Computed values

Task: estimate the hybrid DFT (HSE06) result for interstitial H near the interface of amorphous Al2O3 on β-Ga2O3(-201) (1.2 Å into the amorphous Al2O3 from interface 2, bonded to 1 O at charge +1, bonded to 1 Ga at charge -1) (remark: one site in one model; this method missed its lab check).
Answer: isotropic hyperfine coupling constant A_iso of the 1H nucleus with the most spin density, charge state 0 1111.2 MHz

Q: What does DD-PBE0 on HSE06 geometries give for an Al dopant on a Ti site (Al_Ti) in anatase titanium dioxide (charge q = +1, electron spin 1, symmetry ≈ Cs) (remark: a lower, rearranged state exists)?
A: The total aluminum spin population is -0.01 electrons, the total oxygen spin population is 2.12 electrons and the total titanium spin population is -0.11 electrons.